First-principles data

Crystal	Space group	System	Theory	Remark	Bulk modulus K [GPa]
cubic AsBa4S3	Pm-3m, #221	-	PET-MAD-S 1.6 (machine-learned potential)	-	40
rhombohedral C3PZr4	R-3m, #166	-	r2SCAN meta-GGA	-	201
cubic Cl3KMg	-	-	DFT (PBEsol)	-	35
tetragonal Cs2MgS4Sn	I-42m, #121	-	DFT (PBEsol)	-	24
rhombohedral Al5In2N2P5	R3m, #160	-	MACE-MPA-0 (machine-learned potential)	-	86
tetragonal Mg2SnTe4	I-42m, #121	-	DFT (PBEsol)	-	20
trigonal Bi2Cs3K2Rb	P3m1, #156	-	PET-MAD-S 1.6 (machine-learned potential)	-	9
cubic HgMo3	Pm-3n, #223	-	DFT (PBEsol)	-	242
triclinic CH3N3O2Se	P-1, #2	-	rVV10	-	16
orthorhombic AlCuNb	Imma, #74	-	MACE-MPA-0 (machine-learned potential)	-	136
triclinic Al2C6Cl10N2Se4	P-1, #2	-	rVV10	-	14
Mo2RuNiSi2	F-43m	-	MACE-MPA-0 (machine-learned potential)	-	202
monoclinic HfMoN2Zr	Cm, #8	-	MACE-MPA-0 (machine-learned potential)	-	233
hexagonal CaOSZn	P6_3mc, #186	-	DFT (PBEsol)	-	78
AgTlTe2	I-42d	-	DFT (PBEsol)	-	41
Pt5Au	P4/mmm	-	DFT (PBEsol)	-	263
Zr3GaC	Pm-3m	-	HSE06 hybrid DFT	-	148
orthorhombic Ca4SeTe3	Cmmm, #65	-	DFT-LDA	-	48
Sr2AgAl	P21/m	-	PET-OMat-S (machine-learned potential)	doubtful: it relaxed to a cell whose proportions differ from the given one's by over 8%	27
cubic Br6Cs2GaNa	Fm-3m, #225	fixed Cs2NaInBr6 cell	PET-MAD-S 1.6+D3(BJ) (machine-learned potential)	-	15
tetragonal Co4In3Mg	P4/mmm, #123	-	MACE-MPA-0 (machine-learned potential)	-	114
monoclinic As4B2In3Sb	Cm, #8	-	PET-MAD-S 1.6 (machine-learned potential)	-	67
FeSi5	I4/mcm	-	PET-OMat-S (machine-learned potential)	-	124
tetragonal BaFScSi	P4/nmm, #129	-	r2SCAN meta-GGA	-	44
hexagonal KLaO2	P6_3/mmc, #194	P = 10 GPa	DFT (PBEsol)	-	114
monoclinic O4Si3	P2_1/c, #14	-	r²SCAN+rVV10	-	161
orthorhombic Ag3Sn5	Pmmm, #47	-	DFT (PBEsol)	-	69
trigonal Cu2LaLuO4	P-3m1, #164	-	DFT (PBEsol)	-	119
tetragonal Al3EuMg	I-4m2, #119	-	r2SCAN meta-GGA	-	56
rhombohedral As2CuFeO6	R3, #146	-	PET-OMat-S (machine-learned potential)	-	57
Mo2CrPtN	P4/mmm	-	MACE-MPA-0 (machine-learned potential)	-	279
rhombohedral Al4GdGe2Ni	R-3m, #166	-	MACE-MPA-0 (machine-learned potential)	-	78